Calculated properties

[r2SCAN+U] hexagonal copper manganese scandium oxide Cu5MnSc6O13 (P-6m2): net moment per magnetic atom from an unconstrained noncollinear calculation = 0.00 μB
[DFT-r2SCAN] rhombohedral intermetallic HfZr5W2Re10 (R3m): formation energy per atom = -0.4 eV/atom